Calculated properties

crystal & case & theory & remark & Bader effective charge of the In being attacked [e] & atoms-in-molecules (AIM) net charge of the leaving oxygen [e] & Bader charge of the molecule's attacking hydrogen [e] & partial charge (Bader) on the transferred H [e] \\
\hline
InGaZnO$_{4}$ (amorphous) & reaction In-O + H2 → In-H + H-O of one molecule with one In-O bond, representative site with a 2.26 Å In–O bond, target In bound to 6 O, leaving O bound to 2 Zn and 2 In inclined at 90°, 99° and 132° to the bond, initial state with the molecule adjacent & r2SCAN+rVV10 & a learned potential made the glass & 1.93 & -1.27 & 0.12 & -0.14 \\